CaCu2O4 in I41/a; r²SCAN+rVV10; modulus of elasticity in shear 61 GPa; elastic modulus (E) 159 GPa